Computed values

PBEsol run on La9AlSn2 in P4/mmm, Sb substituting for Sn, 1 in 4 finished: density of states within about 0.4 eV of the Fermi energy = 1.174 states/eV per atom